{"formula": "rhombohedral CsIn2NpI6", "sg": "R3", "xc": "r2SCAN+rVV10", "formation enthalpy [eV/atom]": -1.07}
{"formula": "tetragonal MoPt3", "sg": "I4/mmm", "xc": "r2SCAN", "⟨V_Bader⟩(Mo) [Å³]": 12.3, "⟨V_Bader⟩(Pt) [Å³]": 16.1}
{"formula": "Sr3Ga2Al2", "sg": "C2/m", "xc": "r2SCAN", "nearest-neighbour bond length d(Ga–Al) [Å]": 2.61, "nearest-neighbour bond length d(Sr–Ga) [Å]": 3.33, "nearest-neighbour bond length d(Sr–Al) [Å]": 3.35}
{"formula": "Cs2AgErCl6", "sg": "Fm-3m", "xc": "r2SCAN+rVV10", "remark": "4f levels left out", "theoretical direct gap Eg^dir [eV]": 4.81}